Task: estimate the PBEsol result for Ti diffusion along the (10-12)[1-210] symmetric tilt grain boundary in hcp Ru (remark: the same calculation in r2SCAN missed its lab check; may depend on the cell's width).
Answer: activation energy in the easiest direction minus the bulk value -1.48 eV and E_a,gb(min) − E_a,bulk + ΔE_seg -1.89 eV

Task: estimate the r²SCAN result for W diffusion along the Σ19 (116)[1-10] symmetric tilt grain boundary in bcc Mo (remark: this method missed its lab check; may depend on the cell's width).
Answer: activation energy in the easiest direction minus the bulk value -3.17 eV and E_a,gb(min) − E_a,bulk + ΔE_seg -3.16 eV